Computed values

We ran r²SCAN+U on rhombohedral RbK2UF6 (No. 146) and found that its density-of-states mass of conduction electrons is 0.39 m_0, its CB effective density of states at 300 K is 6.2e+18 cm^-3, its ΔE to next CB (same spin) is 1.88 eV, its exchange splitting between the conduction band minima of the two spin channels is 0.09 eV, its effective hole mass for density of states calculations is 45 m_0 and its effective density of states in the valence band at 300 K is 7.5e+21 cm^-3.
When tetragonal LiTl<sub>2</sub>PdF<sub>6</sub> (I4/mmm, No. 139) is calculated with r²SCAN, the density-of-states mass of conduction electrons is 2.0 m_0, the CB effective density of states at 300 K is 7.1e+19 cm^-3, the ΔE to next CB (same spin) is 0.54 eV, the m<sub>h</sub> is 20 m_0, the effective hole mass for density of states calculations is 17 m_0 and the effective density of states in the valence band at 300 K is 1.8e+21 cm^-3.
We ran r²SCAN+rVV10 on C14H12Br2O2 (P-1) and found that its density-of-states mass of conduction electrons is 9.3 m_0, its CB effective density of states at 300 K is 7.1e+20 cm^-3, its energy offset of the second conduction band from the first is 0.14 eV, its m<sub>h</sub> is 4.8 m_0, its effective hole mass for density of states calculations is 4.8 m_0 and its effective density of states in the valence band at 300 K is 2.6e+20 cm^-3.
When orthorhombic MoO<sub>3</sub> (Pnma, No. 62) is calculated with r²SCAN, the density-of-states mass of conduction electrons is 1.8 m_0, the CB effective density of states at 300 K is 5.9e+19 cm^-3, the energy offset of the second conduction band from the first is 0.00 eV, the m<sub>h</sub> is 2.6 m_0, the effective hole mass for density of states calculations is 3.9 m_0 and the effective density of states in the valence band at 300 K is 1.9e+20 cm^-3.
We ran r²SCAN+rVV10 on orthorhombic Cs<sub>2</sub>P<sub>3</sub> (Fmmm, No. 69) and found that its density-of-states mass of conduction electrons is 0.81 m_0, its CB effective density of states at 300 K is 1.8e+19 cm^-3, its energy offset of the second conduction band from the first is 0.43 eV, its m<sub>h</sub> is 0.94 m_0, its effective hole mass for density of states calculations is 1.0 m_0 and its effective density of states in the valence band at 300 K is 2.6e+19 cm^-3.
When rhombohedral TlPbF<sub>3</sub> (R3c, No. 161) is calculated with r²SCAN, the density-of-states mass of conduction electrons is 2.6 m_0, the CB effective density of states at 300 K is 1e+20 cm^-3, the energy offset of the second conduction band from the first is 0.37 eV, the m<sub>h</sub> is 2.3 m_0, the effective hole mass for density of states calculations is 2.3 m_0 and the effective density of states in the valence band at 300 K is 9e+19 cm^-3.
We ran r²SCAN on trigonal Sr<sub>3</sub>TiGe<sub>2</sub>O<sub>9</sub> (P-3m1, No. 164) and found that its density-of-states mass of conduction electrons is 0.78 m_0, its CB effective density of states at 300 K is 1.7e+19 cm^-3, its energy offset of the second conduction band from the first is 0.14 eV, its m<sub>h</sub> is 1.8 m_0, its effective hole mass for density of states calculations is 4.7 m_0 and its effective density of states in the valence band at 300 K is 2.6e+20 cm^-3.
When monoclinic RbCuCoCl<sub>4</sub> (P2<sub>1</sub>/m, No. 11) is calculated with r²SCAN+U+rVV10, the density-of-states mass of conduction electrons is 19 m_0, the CB effective density of states at 300 K is 2.1e+21 cm^-3, the ΔE to next CB (same spin) is 0.06 eV, the m<sub>h</sub> is 8.8 m_0, the effective hole mass for density of states calculations is 9.4 m_0 and the effective density of states in the valence band at 300 K is 7.2e+20 cm^-3.
When tetragonal KPb (I4<sub>1</sub>/acd, No. 142) is calculated with r²SCAN, the density-of-states mass of conduction electrons is 0.83 m_0, the CB effective density of states at 300 K is 1.9e+19 cm^-3, the energy offset of the second conduction band from the first is 0.00 eV, the m<sub>h</sub> is 0.44 m_0, the effective hole mass for density of states calculations is 0.37 m_0 and the effective density of states in the valence band at 300 K is 5.6e+18 cm^-3.
When monoclinic C<sub>10</sub>H<sub>12</sub>CuN<sub>6</sub>S<sub>2</sub> (P2<sub>1</sub>/c, No. 14) is calculated with r²SCAN+rVV10, the density-of-states mass of conduction electrons is 11 m_0, the CB effective density of states at 300 K is 9.7e+20 cm^-3, the ΔE to next CB (same spin) is 0.00 eV, the exchange splitting between the conduction band minima of the two spin channels is 2.71 eV, the m<sub>h</sub> is 2.2 m_0 and the effective hole mass for density of states calculations is 4.2 m_0.
We ran r²SCAN on Ag2CuHF6 (Pmn21) and found that its density-of-states mass of conduction electrons is 5.4 m_0, its CB effective density of states at 300 K is 3.1e+20 cm^-3, its ΔE to next CB (same spin) is 0.00 eV, its exchange splitting between the conduction band minima of the two spin channels is 1.47 eV, its m<sub>h</sub> is 3.6 m_0 and its effective hole mass for density of states calculations is 7.4 m_0.
We ran r²SCAN+rVV10 on monoclinic C<sub>5</sub>H<sub>6</sub>O<sub>4</sub>S<sub>3</sub> (C2/c, No. 15) and found that its density-of-states mass of conduction electrons is 6.2 m_0, its CB effective density of states at 300 K is 3.8e+20 cm^-3, its energy offset of the second conduction band from the first is 0.00 eV, its m<sub>h</sub> is 1.3 m_0, its effective hole mass for density of states calculations is 2.4 m_0 and its effective density of states in the valence band at 300 K is 9.2e+19 cm^-3.
We ran r²SCAN on SrCaGa4O8 (Imm2) and found that its density-of-states mass of conduction electrons is 0.37 m_0, its CB effective density of states at 300 K is 5.6e+18 cm^-3, its energy offset of the second conduction band from the first is 3.44 eV, its m<sub>h</sub> is 4.8 m_0, its effective hole mass for density of states calculations is 7.9 m_0 and its effective density of states in the valence band at 300 K is 5.5e+20 cm^-3.
When monoclinic Hg3UTe2Br6 (No. 12) is calculated with r²SCAN+U, the density-of-states mass of conduction electrons is 5.5 m_0, the CB effective density of states at 300 K is 3.2e+20 cm^-3, the ΔE to next CB (same spin) is 0.02 eV, the exchange splitting between the conduction band minima of the two spin channels is 0.10 eV, the m<sub>h</sub> is 3.5 m_0 and the effective hole mass for density of states calculations is 3.3 m_0.
We ran r²SCAN on triclinic K<sub>2</sub>Tl(HF<sub>2</sub>)F<sub>4</sub> (P-1, No. 2) and found that its density-of-states mass of conduction electrons is 0.91 m_0, its CB effective density of states at 300 K is 2.2e+19 cm^-3, its m<sub>h</sub> is 5.6 m_0, its effective hole mass for density of states calculations is 6.6 m_0, its effective density of states in the valence band at 300 K is 4.2e+20 cm^-3 and its energy spacing of the two uppermost valence bands is 0.06 eV.
When triclinic CaAsO<sub>3</sub> (P1, No. 1) is calculated with r²SCAN, the density-of-states mass of conduction electrons is 3.1 m_0, the CB effective density of states at 300 K is 1.4e+20 cm^-3, the energy offset of the second conduction band from the first is 1.64 eV, the m<sub>h</sub> is 2.5 m_0, the effective hole mass for density of states calculations is 3.1 m_0 and the effective density of states in the valence band at 300 K is 1.4e+20 cm^-3.